* elemental silicon-I, titanium on a lattice site (TiSi), charge -1, spin 1/2, about D2d symmetry, nucleus: Si with 4 Si at 2.34 to 2.36 Å, 5.98 Å from the atom with the most spin, mean of 8 alike: HSE (remark: sensitive to the k-mesh; the isotropic part lacks core polarization) principal ²⁹Si hyperfine value (smallest in size) 0.86 MHz, principal ²⁹Si hyperfine value (middle in size) 1.13 MHz, principal ²⁹Si hyperfine value (largest in size) 1.19 MHz